First-principles data

r2SCAN ΔSCF on r2SCAN+rVV10 geometries run on clean Mo(110), surface Mo atom (bonded to 10 Mo, and to O and Cl of the adsorbate; 0.2 Å above the adsorbate-free surface's top heavy atom) beside intact adsorbed MoO2Cl2, surface concentration Γ = 0.89 nm⁻² (remark: its lab check passed, but had no case like this; partly dissociated, with a bond stretched by over 18%; at best metastable, as a reacted form is lower) finished: core-level Mo 3d5/2 binding energy (from the Fermi level, calibrated to one measured line) = 228.10 eV, core-level Mo 3d5/2 binding-energy shift (relative to the substrate's own line) = 0.20 eV, initial-state part of the Mo 3d5/2 shift (relative to the substrate's own line) = 0.38 eV, final-state (screening) part of the Mo 3d5/2 shift (relative to the substrate's own line) = -0.18 eV